With r2SCAN+rVV10, we obtain for the etch step (*Ge)3GeBr + H2O(g) + H2O(g) → (*Ge)3Ge(OH) + HBr(g) + H2O(g) (H2O replacing Br, with a second H2O as the proton's relay) on Ge(111) whose top-layer Ge atoms each carry one Br (1.25 nm² slab cell) a lower limit of the imaginary vibrational frequency at the transition state of 58 cm⁻¹.